{"compound": "amorphous Si₂N₂O surface with 1.7 nm⁻² NH₂, 3.4 nm⁻² OH and 3.4 nm⁻² NH", "system": "recoil ejection of O from the surface, kick along the outward normal to the O atom, which has 2 O-Si bonds to the surface and lies 2.79 Å below the highest atom, 1.18 nm² cell at 0 K, one trajectory after a recoil of 17.06 eV", "method": "r2SCAN molecular dynamics", "remark": "a learned potential made the glass", "sphere-integrated magnetic moment on the O after 3.79 fs [μ_B]": 0.00, "sphere-integrated magnetic moment on the O after 7.83 fs [μ_B]": 0.00, "sphere-integrated magnetic moment on the O after 11.72 fs [μ_B]": 0.00, "sphere-integrated magnetic moment on the O after 17.81 fs [μ_B]": 0.16, "sphere-integrated magnetic moment on the O after 25.45 fs [μ_B]": 1.12, "sphere-integrated magnetic moment on the O after 33.88 fs [μ_B]": 1.28}